Relaxed structures from a DFT study of interstitial Cu near the interface of amorphous HfO2 on amorphous In3GaZn2O8

They can include metastable forms and reference structures, such as a clean host or a free molecule. Learned potentials proposed many of the starting structures, and made any amorphous part.

A periodic cell (CuGa10Hf40In30O160Zn20, charge +3, net moment 2 μB), relaxed in r2SCAN:
261
Lattice="11 0 0 0 11 0 0 0 26.6804" pbc="T T T"
O 5.934 8.381 0.033
Cu 7.104 6.778 0.149
In 1.643 9.33 0.224
O 4.254 5.65 0.292
O 5.053 0 0.496
O 3.341 8.224 0.66
Ga 0.722 4.096 0.765
In 9.534 1.845 0.925
O 10.47 5.471 0.914
Zn 4.989 1.837 1.141
O 0.233 7.891 1.183
O 6.978 5.043 1.32
O 8.537 7.267 1.455
O 7.519 9.729 1.502
In 9.683 9.495 1.693
O 0.476 2.642 1.928
In 4.662 9.498 1.883
O 0.694 10.268 1.888
O 1.865 5.053 1.99
In 1.786 1.019 2.117
In 3.605 6.465 2.064
In 8.79 5.261 2.326
Zn 7.194 0.432 2.374
O 3.508 2.176 2.449
Ga 0.668 6.48 2.389
O 9.224 0.461 2.487
Zn 5.866 4.085 2.511
Zn 7.094 8.116 2.516
O 6.333 2.227 2.576
O 9.062 3.215 2.768
O 5.216 7.657 2.857
O 3.063 10.435 2.948
O 2.07 7.361 3.225
Zn 2.951 3.815 3.319
O 4.54 5.019 3.468
O 5.731 10.621 3.495
O 10.428 5.947 3.633
In 1.492 9.248 3.715
Zn 4.248 0.847 3.829
O 10.224 9.088 3.836
Zn 7.711 2.474 4.008
In 10.921 3.381 3.984
O 0.669 1.258 4.235
O 7.816 5.652 4.235
In 9.901 0.117 4.519
O 7.31 8.193 4.511
In 5.634 6.535 4.695
In 9.272 7.362 4.719
O 1.785 3.914 4.816
O 7.948 0.695 4.932
In 6.589 9.946 5.32
O 3.48 1.326 5.475
O 9.728 3.663 5.632
O 7.001 3.121 5.717
O 3.747 6.88 5.681
O 1.802 9.267 5.764
Ga 8.036 4.68 5.868
In 1.521 1.183 6.218
In 2.555 5.222 6.253
O 4.711 9.672 6.318
O 6.31 5.597 6.387
O 10.641 0.055 6.503
Ga 3.305 8.446 6.537
O 9.818 7.99 6.585
Ga 4.226 0.385 6.89
Zn 5.466 3.561 6.911
In 7.606 1.411 6.978
Zn 0.292 9.186 6.996
O 7.438 10.313 7.18
O 5.543 1.535 7.404
O 8.807 5.328 7.444
O 3.81 4.236 7.524
O 0.962 5.539 7.48
In 10.543 3.973 7.664
O 2.706 0.293 7.891
O 0.843 2.265 7.919
Ga 9.132 7.049 7.979
O 9.065 2.321 8.081
Zn 6.333 6.071 8.217
O 2.831 8.08 8.28
In 10.314 0.585 8.559
O 6.321 4.084 8.799
O 7.524 7.551 8.781
O 0.491 9.768 8.865
Zn 1.463 6.714 8.985
In 7.019 9.66 9.096
Zn 2.139 1.934 9.342
O 10.42 7.021 9.298
Zn 5.396 1.279 9.411
In 2.637 9.79 9.526
In 4.304 4.463 9.586
O 4.965 10.348 9.606
O 7.272 1.185 9.669
O 9.05 10.023 9.719
In 7.998 3.356 9.758
O 10.027 4.243 9.798
O 3.99 2.437 9.879
O 5.268 6.427 9.864
O 2.638 5.648 10.257
Ga 10.512 8.797 10.257
O 10.423 1.192 10.52
O 2.327 0.454 10.742
O 1.35 8.036 10.717
Ga 9.802 5.901 10.798
In 7.008 7.068 11.039
In 3.746 7.21 11.116
In 8.5 0.543 11.226
O 1.668 2.947 11.21
O 8.006 5.255 11.2
O 6.688 9.118 11.2
O 9.175 7.655 11.334
In 10.608 3.033 11.56
O 3.553 9.163 11.647
Ga 5.165 10.118 11.583
Zn 0.752 0.374 11.797
O 8.494 2.668 11.76
In 3.595 1.911 11.916
O 4.079 4.075 12.096
In 2.045 4.778 12.128
O 10.808 9.694 12.098
O 5.472 0.886 12.238
O 10.877 5.216 12.195
O 5.389 6.792 12.565
In 1.343 8.345 12.801
Zn 8.078 4.179 12.912
In 9.134 8.775 13.098
O 8.159 10.736 13.082
O 10.863 1.525 13.153
O 2.586 6.597 13.222
Ga 5.014 5.116 13.254
O 2.701 0.983 13.597
O 5.256 9.861 13.699
O 6.432 4.128 13.819
O 10.709 7.472 13.877
O 1.268 3.908 13.991
Zn 5.868 8.041 14.045
O 7.723 7.685 14.068
Hf 6.379 0.441 14.231
O 9.286 4.426 14.428
Hf 10.997 5.558 14.392
Zn 3.444 10.32 14.379
Zn 9.746 0.662 14.518
Hf 1.286 1.976 14.637
O 2.209 8.8 14.71
O 4.354 5.327 15.005
O 5.211 1.961 15.096
Hf 3.155 6.999 15.334
O 0.493 0.074 15.426
O 8.106 0.447 15.409
O 10.353 2.468 15.581
Zn 8.304 6.805 15.606
O 4.879 8.028 15.725
Hf 5.821 3.919 15.772
O 1.499 5.936 15.843
O 2.463 2.366 16.239
O 9.974 5.968 16.245
O 5.862 10.782 16.197
O 3.158 10.698 16.343
O 7.455 2.803 16.398
O 7.071 5.403 16.401
Hf 9.159 3.937 16.517
Hf 1.354 9.766 16.669
Hf 4.357 1.232 16.838
O 7.631 7.969 17.078
Hf 7.835 0.931 17.313
O 2.509 7.849 17.308
O 10.816 8.301 17.327
Hf 5.832 8.992 17.286
O 4.642 3.471 17.369
O 0.153 4.129 17.556
Hf 0.626 6.42 17.645
O 9.553 10.707 17.671
Hf 2.045 3.328 17.914
O 9.306 2.131 18.165
O 5.96 1.315 18.288
O 8.643 4.688 18.294
Hf 9.078 8.837 18.341
Hf 7.062 6.051 18.377
O 5.295 7.336 18.404
O 7.279 10.087 18.518
O 1.399 10.633 18.498
O 3.392 1.879 18.686
O 2.208 5.222 18.708
O 4.61 9.832 18.759
O 0.908 2.131 19.062
Hf 3.498 8.102 19.203
Hf 10.553 0.543 19.255
Hf 5.218 3.003 19.422
Hf 10.113 3.683 19.438
O 6.085 4.777 19.453
O 10.697 5.872 19.506
O 8.35 7.203 19.485
O 1.467 7.731 19.752
O 10.153 9.425 19.933
Hf 2.635 0.588 20.1
Hf 6.233 0.008 20.162
O 6.826 2.263 20.459
Hf 1.55 5.782 20.625
O 3.694 6.689 20.64
O 9.909 1.948 20.671
O 4.571 1.088 20.773
O 8.771 4.48 20.778
O 2.969 9.613 20.778
O 0.753 0.136 21.001
O 0.552 3.995 21.014
O 4.303 3.725 21.131
Hf 9.319 6.365 21.138
O 7.976 10.891 21.067
Hf 0.734 9.057 21.24
O 2.325 1.944 21.652
O 5.831 9.602 21.676
Hf 7.461 3.445 21.912
O 0.141 6.964 21.893
O 8.007 7.64 22.043
Hf 0.369 2.131 22.061
Hf 4.43 5.537 22.168
O 6.438 5.176 22.454
O 2.318 5.629 22.502
Hf 7.962 9.59 22.526
Hf 4.106 2.221 22.66
Hf 4.044 9.213 22.657
O 10.106 9.36 22.73
O 2.015 8.572 22.857
O 8.932 5.471 23.074
O 3.993 0.14 23.165
O 6.166 2.309 23.169
O 8.857 2.652 23.191
O 4.852 7.312 23.32
O 0.557 0.657 23.693
O 4.135 4.142 23.654
Hf 7.296 6.63 23.738
O 0.399 3.235 23.799
Hf 1.371 6.867 23.766
O 8.534 10.92 24.135
O 7.213 8.642 24.312
Hf 9.705 4.215 24.49
Hf 7.508 1.676 24.591
O 3.14 1.989 24.579
Hf 10.407 10.213 24.569
O 3.84 9.244 24.839
O 6.08 0.196 24.873
O 10.985 5.887 24.899
O 2.816 6.286 25.017
O 0.555 8.486 25.22
Hf 4.073 0.22 25.255
Hf 1.074 1.857 25.282
O 6.01 6.019 25.287
O 7.986 3.508 25.371
O 8.498 6.295 25.444
Hf 3.66 4.245 25.582
Hf 4.445 7.389 25.585
Hf 7.209 9.908 26.061
O 10.752 0.523 26.157
O 10.495 3.133 26.193
O 9.242 9.15 26.165
O 5.098 3.015 26.306
O 2.015 3.478 26.314
Zn 6.551 4.294 26.286
Hf 10.111 7.141 26.274
O 2.337 0.338 26.469
O 7.879 0.968 26.568

A periodic cell (CuGa10Hf40In30O160Zn20, charge +1), relaxed in r2SCAN:
261
Lattice="11 0 0 0 11 0 0 0 26.6804" pbc="T T T"
In 1.621 9.321 0.219
O 4.303 5.711 0.289
O 4.932 0.091 0.531
Cu 6.665 6.843 0.591
O 3.349 8.267 0.646
Ga 0.762 4.111 0.732
In 9.568 1.845 0.929
O 10.437 5.479 0.885
Zn 4.92 1.932 1.116
O 0.254 7.856 1.122
O 7.046 5.151 1.329
O 7.488 9.692 1.469
In 9.688 9.431 1.784
O 0.479 2.69 1.938
O 1.888 5.089 1.939
In 4.618 9.569 1.891
O 0.703 10.27 1.887
In 3.601 6.532 2.039
Zn 7.171 0.473 2.201
In 1.726 1.045 2.276
O 8.826 7.47 2.341
In 8.833 5.283 2.369
Ga 0.661 6.479 2.373
O 9.209 0.44 2.48
O 3.474 2.212 2.464
Zn 5.899 4.138 2.472
O 6.309 2.275 2.55
Zn 7.029 8.16 2.607
O 9.047 3.213 2.771
O 5.124 7.761 2.925
O 3.05 10.483 3.027
O 2.049 7.372 3.221
Zn 2.967 3.884 3.306
O 4.567 5.074 3.427
O 5.758 10.688 3.465
O 10.552 5.781 3.68
Zn 4.288 0.919 3.831
In 1.514 9.25 3.77
Zn 7.679 2.459 3.991
In 10.921 3.511 4.004
O 10.334 9.186 3.957
O 0.66 1.332 4.255
O 7.828 5.624 4.273
In 9.894 0.19 4.527
In 9.245 7.393 4.565
O 7.202 8.174 4.647
In 5.62 6.564 4.734
O 1.829 3.928 4.828
O 7.941 0.716 4.954
In 6.567 9.992 5.322
O 3.482 1.343 5.482
O 6.989 3.113 5.716
O 9.727 3.648 5.671
O 3.733 6.891 5.717
O 1.812 9.268 5.82
Ga 8.03 4.667 5.884
In 1.52 1.225 6.233
In 2.546 5.234 6.284
O 4.702 9.696 6.338
O 6.264 5.553 6.401
O 10.644 0.09 6.51
O 9.8 7.935 6.496
Ga 3.309 8.458 6.582
Ga 4.212 0.403 6.91
Zn 5.45 3.575 6.912
Zn 0.22 9.184 6.946
In 7.594 1.433 6.995
O 7.429 10.34 7.191
O 5.529 1.551 7.423
O 3.783 4.217 7.546
O 8.758 5.307 7.486
O 0.946 5.557 7.497
In 10.528 3.987 7.687
O 2.685 0.318 7.898
O 0.837 2.293 7.93
Ga 9.108 7.056 7.925
O 9.057 2.326 8.101
Zn 6.346 6.058 8.222
O 2.863 8.079 8.329
In 10.309 0.589 8.566
O 6.305 4.071 8.812
O 7.511 7.569 8.752
O 0.462 9.753 8.833
Zn 1.44 6.74 8.997
In 6.995 9.674 9.094
O 10.376 7.038 9.271
Zn 5.386 1.297 9.435
Zn 2.115 1.956 9.364
In 2.599 9.808 9.523
In 4.296 4.459 9.601
O 4.932 10.369 9.598
O 7.259 1.196 9.686
O 9.03 10.036 9.723
In 7.994 3.365 9.764
O 10.03 4.247 9.809
O 3.97 2.437 9.9
O 5.271 6.416 9.863
O 2.633 5.665 10.245
Ga 10.484 8.804 10.252
O 10.421 1.206 10.521
O 2.294 0.461 10.744
O 1.302 8.034 10.707
Ga 9.791 5.919 10.777
In 7.006 7.076 11.034
In 3.755 7.217 11.098
In 8.508 0.564 11.234
O 1.649 2.97 11.201
O 7.997 5.265 11.168
O 6.621 9.1 11.164
O 9.157 7.67 11.341
In 10.598 3.041 11.588
O 3.51 9.164 11.63
Ga 5.125 10.127 11.574
Zn 0.747 0.393 11.846
O 8.484 2.688 11.767
In 3.558 1.919 11.942
O 4.062 4.088 12.079
In 2.03 4.804 12.111
O 10.796 9.707 12.083
O 5.431 0.886 12.231
O 10.869 5.255 12.176
O 5.386 6.791 12.561
In 1.359 8.379 12.788
Zn 8.069 4.221 12.898
O 8.054 10.696 13.023
In 9.136 8.808 13.111
O 10.835 1.527 13.159
Ga 4.997 5.114 13.248
O 2.588 6.61 13.198
O 2.636 1.002 13.597
O 5.214 9.852 13.685
O 6.412 4.109 13.784
O 10.724 7.529 13.88
O 1.246 3.951 13.965
Zn 5.873 8.05 14.033
O 7.727 7.698 14.065
Hf 6.384 0.404 14.21
O 9.218 4.608 14.401
Hf 10.991 5.614 14.368
Zn 3.402 10.373 14.369
Zn 9.809 0.735 14.673
Hf 1.205 2.053 14.687
O 2.248 8.786 14.701
O 4.343 5.3 14.995
O 5.229 1.933 15.078
Hf 3.174 6.99 15.325
O 8.122 0.389 15.384
O 0.534 10.984 15.384
Zn 8.299 6.721 15.562
O 10.446 2.431 15.67
O 4.908 8 15.722
Hf 5.851 3.896 15.751
O 1.51 5.94 15.824
O 2.501 2.374 16.226
O 5.883 10.755 16.188
O 7.518 2.787 16.34
O 10.013 5.957 16.255
Hf 9.266 3.873 16.413
O 6.999 5.428 16.381
O 3.178 10.688 16.351
Hf 1.371 9.745 16.651
Hf 4.382 1.217 16.821
O 7.667 7.939 17.056
Hf 7.857 0.905 17.295
O 2.548 7.815 17.3
O 10.85 8.273 17.324
Hf 5.868 8.959 17.274
O 4.695 3.43 17.353
O 0.174 4.117 17.576
Hf 0.64 6.385 17.636
O 9.582 10.671 17.633
Hf 2.045 3.292 17.913
O 8.663 4.626 18.217
O 5.994 1.293 18.277
O 9.255 2.047 18.277
Hf 9.104 8.804 18.307
Hf 7.104 6.001 18.352
O 5.33 7.312 18.398
O 7.31 10.064 18.507
O 1.402 10.609 18.494
O 3.407 1.857 18.671
O 2.227 5.186 18.696
O 4.643 9.8 18.747
O 0.905 2.095 19.059
Hf 3.528 8.067 19.176
Hf 10.538 0.516 19.256
Hf 5.242 2.978 19.408
Hf 10.097 3.647 19.418
O 6.104 4.747 19.425
O 10.699 5.848 19.502
O 8.377 7.173 19.472
O 1.48 7.702 19.735
O 10.149 9.409 19.921
Hf 2.643 0.556 20.069
Hf 6.258 10.982 20.148
O 6.828 2.24 20.485
Hf 1.555 5.753 20.604
O 3.706 6.641 20.599
O 4.587 1.051 20.746
O 9.926 1.923 20.708
O 2.982 9.585 20.742
O 8.764 4.451 20.752
O 0.769 0.107 20.994
O 0.562 3.971 20.999
O 4.31 3.698 21.098
Hf 9.315 6.33 21.133
O 7.992 10.866 21.072
Hf 0.739 9.032 21.206
O 2.352 1.912 21.628
O 5.849 9.576 21.65
Hf 7.482 3.418 21.929
O 0.132 6.949 21.881
Hf 0.406 2.104 22.047
Hf 4.453 5.515 22.139
O 8.021 7.595 22.056
O 6.454 5.153 22.384
O 2.326 5.633 22.476
Hf 7.978 9.55 22.521
Hf 4.128 2.194 22.639
Hf 4.046 9.206 22.611
O 10.104 9.362 22.721
O 2.009 8.571 22.819
O 4.032 0.13 23.142
O 8.911 5.398 23.088
O 6.178 2.302 23.208
O 8.853 2.607 23.233
O 4.813 7.332 23.244
O 4.084 4.104 23.589
O 0.59 0.638 23.69
Hf 1.389 6.868 23.733
O 0.424 3.204 23.784
Hf 7.295 6.58 23.78
O 8.526 10.879 24.179
O 7.219 8.598 24.288
Hf 9.731 4.152 24.479
Hf 7.498 1.657 24.646
O 3.2 1.965 24.586
Hf 10.431 10.214 24.561
O 10.98 5.867 24.832
O 3.828 9.217 24.78
O 6.096 0.157 24.925
O 5.818 5.83 25.021
O 2.804 6.284 25.014
Hf 4.073 0.176 25.24
O 0.556 8.472 25.169
Hf 1.128 1.841 25.287
O 8.052 3.463 25.447
Hf 3.754 4.277 25.545
O 8.437 6.321 25.506
Hf 4.465 7.375 25.507
Hf 7.279 9.84 26.037
O 10.726 0.544 26.133
O 10.564 3.133 26.194
Zn 6.661 4.474 26.219
Hf 10.128 7.099 26.188
O 9.27 9.089 26.198
O 2.29 0.272 26.342
O 5.207 3.113 26.318
O 2.086 3.505 26.285
O 7.874 0.944 26.63
O 5.904 8.414 26.613

A periodic cell (CuGa10Hf40In30O160Zn20, charge +3), relaxed in r2SCAN:
261
Lattice="11 0 0 0 11 0 0 0 26.6804" pbc="T T T"
O 5.948 8.26 0.113
In 1.628 9.311 0.181
O 4.629 5.954 0.436
O 5.132 0.002 0.497
Ga 0.809 4.177 0.717
O 3.331 8.278 0.677
In 9.478 1.938 0.809
Cu 6.411 6.571 0.781
O 10.455 5.524 0.926
Zn 5.21 1.908 1.136
O 10.981 7.966 1.186
O 6.848 4.896 1.291
O 8.127 7.083 1.343
O 7.602 9.746 1.561
In 9.767 9.717 1.626
O 0.794 10.316 1.843
In 1.946 1.055 1.945
O 0.686 2.72 1.923
O 1.866 5.221 1.923
In 4.671 9.543 1.905
In 3.535 6.59 2.135
In 8.733 5.255 2.302
O 3.643 2.224 2.404
Ga 0.553 6.575 2.358
Zn 7.281 0.439 2.546
O 9.295 0.594 2.489
O 9.136 3.245 2.538
O 6.417 2.227 2.698
Zn 7.188 8.233 2.662
Zn 5.979 4.088 2.882
O 5.242 7.72 2.908
O 3.129 10.526 2.963
Zn 2.926 3.831 3.224
O 1.936 7.48 3.204
O 4.445 5.077 3.46
O 5.778 10.577 3.546
O 10.24 6.108 3.606
In 1.518 9.41 3.727
Zn 4.342 0.931 3.837
O 10.274 9.231 3.829
In 10.962 3.257 3.884
O 7.379 5.237 3.992
Zn 7.942 2.553 4.091
O 0.74 1.214 4.243
In 9.926 0.194 4.581
O 7.437 8.095 4.582
O 1.752 3.967 4.731
In 5.566 6.522 4.693
In 9.475 7.559 4.84
O 7.947 0.673 4.93
O 9.485 3.427 5.31
In 6.625 9.882 5.365
O 3.548 1.329 5.503
O 3.689 6.88 5.656
O 6.896 3.106 5.799
Ga 7.899 4.691 5.783
O 1.834 9.327 5.767
In 1.571 1.191 6.234
In 2.539 5.196 6.229
O 4.74 9.623 6.343
O 6.403 5.778 6.386
O 10.678 0.1 6.547
Ga 3.296 8.44 6.54
O 9.863 8.168 6.705
Ga 4.24 0.334 6.922
In 7.588 1.413 6.997
Zn 5.396 3.444 6.989
O 9.034 5.437 7.056
Zn 0.41 9.264 7.088
O 7.46 10.307 7.201
O 5.537 1.476 7.477
O 3.831 4.305 7.531
O 0.953 5.527 7.453
In 10.532 3.979 7.675
O 2.701 0.274 7.892
O 0.872 2.319 7.894
O 9.072 2.371 8.034
Ga 9.139 7.052 7.957
Zn 6.242 6.107 8.226
O 2.76 8.101 8.263
In 10.294 0.611 8.577
O 6.324 4.123 8.783
O 7.538 7.507 8.771
O 0.497 9.822 8.941
Zn 1.442 6.708 8.987
In 7.022 9.625 9.11
O 10.41 7.017 9.288
Zn 2.111 1.963 9.373
Zn 5.401 1.26 9.492
In 4.297 4.468 9.628
In 2.633 9.796 9.565
O 4.969 10.335 9.596
O 7.295 1.236 9.664
O 9.034 10.042 9.724
In 7.971 3.362 9.783
O 9.97 4.277 9.758
O 3.986 2.441 9.882
O 5.239 6.446 9.88
O 2.619 5.657 10.24
Ga 10.5 8.811 10.285
O 10.412 1.232 10.517
O 2.311 0.479 10.748
O 1.323 8.026 10.735
Ga 9.777 5.925 10.793
In 6.987 7.059 11.073
In 8.508 0.569 11.244
O 1.636 2.977 11.178
O 7.985 5.262 11.191
In 3.714 7.201 11.164
O 6.651 9.09 11.183
O 9.161 7.674 11.337
In 10.588 3.051 11.597
O 3.526 9.174 11.621
Ga 5.151 10.108 11.598
Zn 0.751 0.402 11.839
O 8.481 2.692 11.777
In 3.563 1.916 11.942
O 4.06 4.092 12.066
In 2.018 4.795 12.115
O 10.789 9.717 12.091
O 5.445 0.885 12.209
O 10.852 5.233 12.169
O 5.373 6.787 12.582
In 1.335 8.382 12.815
Zn 8.057 4.215 12.918
O 8.055 10.703 13.031
In 9.119 8.809 13.114
O 10.836 1.529 13.156
O 2.586 6.61 13.193
Ga 4.986 5.105 13.261
O 2.641 1.008 13.602
O 5.214 9.855 13.688
O 6.397 4.098 13.793
O 10.705 7.519 13.879
O 1.241 3.951 13.964
O 7.718 7.684 14.063
Zn 5.868 8.05 14.057
Hf 6.383 0.409 14.225
O 9.21 4.602 14.412
Hf 10.979 5.607 14.377
Zn 3.397 10.373 14.378
Zn 9.803 0.74 14.671
Hf 1.203 2.051 14.694
O 2.241 8.783 14.712
O 4.33 5.297 15.003
O 5.22 1.932 15.085
Hf 3.168 6.988 15.339
O 8.118 0.39 15.393
O 0.528 10.985 15.388
Zn 8.288 6.723 15.573
O 10.444 2.434 15.676
O 4.897 8.002 15.739
Hf 5.843 3.899 15.761
O 1.502 5.94 15.83
O 2.491 2.377 16.24
O 5.875 10.753 16.197
O 10.006 5.955 16.26
O 7.508 2.787 16.353
Hf 9.258 3.869 16.418
O 6.984 5.433 16.394
O 3.168 10.683 16.363
Hf 1.355 9.749 16.66
Hf 4.366 1.217 16.822
O 7.658 7.938 17.073
Hf 7.85 0.905 17.302
O 2.534 7.813 17.318
O 10.84 8.272 17.34
Hf 5.861 8.959 17.289
O 4.687 3.436 17.365
O 0.163 4.121 17.592
Hf 0.627 6.382 17.639
O 9.574 10.672 17.652
Hf 2.034 3.297 17.928
O 8.658 4.636 18.221
O 5.977 1.289 18.283
O 9.247 2.051 18.288
Hf 9.097 8.804 18.325
Hf 7.095 6.001 18.366
O 5.312 7.314 18.415
O 7.3 10.068 18.518
O 1.393 10.612 18.51
O 3.397 1.861 18.682
O 2.205 5.191 18.723
O 4.633 9.802 18.779
O 0.896 2.099 19.085
Hf 3.512 8.073 19.18
Hf 10.523 0.52 19.273
Hf 5.232 2.977 19.396
Hf 10.085 3.656 19.421
O 6.109 4.739 19.455
O 10.692 5.868 19.525
O 8.353 7.183 19.497
O 1.473 7.716 19.781
O 10.148 9.403 19.942
Hf 2.617 0.558 20.068
Hf 6.242 10.985 20.144
O 6.814 2.214 20.483
Hf 1.539 5.769 20.631
O 3.688 6.641 20.607
O 9.902 1.935 20.723
O 8.749 4.473 20.742
O 4.567 1.045 20.762
O 2.966 9.592 20.785
O 0.751 0.116 21.016
O 0.544 3.986 21.022
O 4.293 3.704 21.09
Hf 9.314 6.347 21.139
O 7.974 10.836 21.083
Hf 0.719 9.037 21.242
O 2.335 1.925 21.627
O 5.828 9.588 21.693
Hf 7.468 3.429 21.891
O 0.131 6.949 21.935
Hf 0.392 2.129 22.044
Hf 4.436 5.519 22.108
O 8.007 7.604 22.099
O 6.433 5.167 22.374
O 2.327 5.66 22.526
Hf 7.908 9.556 22.548
Hf 4.113 2.189 22.607
Hf 4.016 9.233 22.62
O 10.091 9.355 22.746
O 1.992 8.578 22.892
O 8.903 5.401 23.059
O 3.987 0.145 23.175
O 6.165 2.33 23.206
O 8.82 2.657 23.231
O 4.766 7.343 23.27
O 4.055 4.095 23.563
O 0.592 0.673 23.717
O 0.408 3.244 23.791
Hf 7.262 6.553 23.758
Hf 1.388 6.867 23.794
O 8.517 10.886 24.131
O 7.111 8.566 24.366
Hf 9.715 4.204 24.485
Hf 10.418 10.23 24.545
Hf 7.51 1.637 24.591
O 3.192 2.003 24.587
O 6.094 0.143 24.85
O 10.943 5.929 24.896
O 3.841 9.27 24.853
O 5.756 5.744 24.997
O 2.853 6.282 25.151
O 0.526 8.501 25.233
Hf 4.108 0.246 25.254
Hf 1.134 1.913 25.276
O 8.392 6.117 25.442
Hf 3.847 4.272 25.486
Hf 4.492 7.431 25.466
O 8.176 3.33 25.571
Zn 6.713 4.37 26.102
O 9.193 9.142 26.14
Hf 7.203 9.877 26.095
O 10.747 0.573 26.157
O 10.642 3.194 26.206
Hf 9.937 7.113 26.241
O 5.232 3.034 26.251
O 2.158 3.59 26.277
O 2.368 0.37 26.474
O 7.872 0.874 26.562
